Compound & System & Functional & Remark & Hydrogen binding energy at ε$_F$ = ε$_{VBM}$(Ge), taking interstitial H at a depth of 6.8 Å in Ge as the reference (positive when binding is favourable) [eV] & Energy required to move the bound H to an interstitial site 6.8 Å into the Ge when the Fermi level lies at mid-gap of Ge [eV] & Energy released on capture of an interstitial H atom from 6.8 Å inside the Ge (E$_C$ − E$_F$ = 0 in Ge) [eV] \\
\hline
a Ge dangling bond (backed by three Ge) with added H near the interface of Al2O3 on Ge(001) & 0.3 Å into the Ge from interface 1, the upper (001) face of Ge against Al2O3 & hybrid DFT (HSE06) & one site in one model; includes a wider rearrangement of the stack; a lower structure may be missing; not checked against measurements & 0.22 & 0.88 & 0.92 \\